Calculated properties

Within transition-state theory on r2SCAN+rVV10, the reaction O-H* + InMe3 → O-InMe2* + CH4 (first ligand exchange) on α-cristobalite SiO2(101) surface with a single-silanol density of 4.9 nm⁻² (periodic surface cell, 1.63 nm²) (remark: this method missed its lab check on barriers) is found to have a log10(k/s⁻¹) from the adsorbed state at 300 °C of 8.0 and a log10(k/s⁻¹) from the adsorbed state at 400 °C of 8.6.
The reaction Si-H* + BCl3 → Si-BCl2* + HCl (ligand exchange on a hydrogen-ended surface) on H-passivated Si(100)-(2×1), each dimer atom bonded to one H (periodic surface cell, 1.18 nm²) was studied in transition-state theory on rev-vdW-DF2//r2SCAN+rVV10 (remark: not checked against measurements), where its log10(k/s⁻¹) from the adsorbed state at 300 °C equals 0.6 and its log10(k/s⁻¹) from the adsorbed state at 400 °C equals 2.3.